sodium nickel vanadium fluoride (Na₂NiVF₇) [Imma, no. 74], neutral sodium vacancy (Vac(Na)) (site 1 of 2), 44-site supercell, all Δμ = 0 relative to the elemental phases by HSE06 (remark: not the ground state; doubtful: it includes the strain energy of another functional's geometry) → defect formation enthalpy ΔH_f 4.4 eV
ScPdAg intermetallic [Cmcm, no. 63], (001) face, 10.7 Å thick film by HSE06 → DOS near E_F (about ±0.2 eV) 0.415 states/eV per atom
H₂HgNCl [Pmma, no. 51], neutral hydrogen self-interstitial (Hᵢ), 40-site supercell by EV93 → net μ_spin per cell 1 Bohr magnetons, largest atomic spin magnetic moment 0.312 Bohr magnetons
Ba₂Al intermetallic [C2/m, no. 12], (110) face, 8.8 Å thick film by PBEsol → computed E_g 0.0 eV